| Crystal | Symmetry | Case | expt. | Functional | Remark | Result |
|---|---|---|---|---|---|---|
| cubic CdF2 | - | (111) surface, t_film = 15.8 Å | CdF2 (Fm-3m): ionisation energy 11.7 eV (photoemission threshold, UPS) | HSE06@PBE | - | ionization potential 9.96 eV |
| CuCrS2 | R3m | neutral S-on-Cu antisite (SCu), 28-atom host supercell, chemical potentials taken from the elemental phases | - | DFT-PBEsol | - | formation energy 1.56 eV |
| Pt3PdSi4 | Pmc2_1 | - | - | DFT-PBEsol | - | density of states within about 0.4 eV of the Fermi level 0.251 states/eV per atom |
| InSb3Te6 | R3m | As-for-Te substitution (AsTe) (site 2 of 6), 1 in every 24 substituted | - | r2SCAN+D3(BJ) | doubtful | density of states within about 0.4 eV of the Fermi level 0.146 states/eV per atom |
| SrPbZrTiO6 | Pmm2 | - | - | DFT-PBE | - | formation energy -2.82 eV/atom |
| PbSi2C3 | Imm2 | (100) surface, t_film = 6.5 Å | - | PW91 | - | ionization potential 4.94 eV |
| ReSTe | I-4m2 | neutral Re vacancy (VRe), 24-atom host supercell, chemical potentials taken from the elemental phases | - | DFT-PBE | - | formation energy 2.20 eV |
| Pt2PbO4 | P-1 | - | - | DFT-r2SCAN | doubtful | density of states within about 0.4 eV of the Fermi level 0.287 states/eV per atom |